First-principles data

| Compound | Space group | System | experiment | Theory | Remark | Result |
|---|---|---|---|---|---|---|
| Ti2SiGe | #47 | - | - | rSCAN | - | computed E_gap 0.0 eV |
| Mg2Cu3O5 | #119 | under 12 GPa | - | DFT-PBE | - | volume 10 Å³ per atom |
| K3SbTe4 | #217 | - | - | DFT-PBE | - | enthalpy of formation -0.7 eV per atom |
| GdOBr | P4/nmm | -3% biaxial strain in the (001) plane, other dimensions held | - | PBE+D3(BJ) | - | lowest q = 0 optical phonon frequency ν_opt (minus sign if imaginary) 95.71 cm-1 |
| rutile HfO2 | - | (001) in-plane biaxial strain of -1% | unstrained HfO2 (tetragonal, P42/nmc): density 10010 kg/m³ | DFT-PBE | - | a-axis lattice constant 4.811 Å; lattice constant c 3.245 Å; crystallographic density Dx 9.307 g cm⁻³; ⟨dNN⟩ 2.079 Å; shortest O nearest-neighbour distance 2.079 Å; maximum first-shell bond length around oxygen 2.093 Å |
| PtSSe | - | 2D slab | - | DFT-PBE | doubtful | ionization energy 5.6 eV |
| LiMg | #187 | (10-10) in-plane biaxial strain of +1.5% | - | CHGNet 0.3.0 (machine-learned potential) | - | volume 22 Å³ per atom |
| SiH | P-3m1 | - | - | GW (G0W0@PBE) | - | computed E_gap 3.0 eV |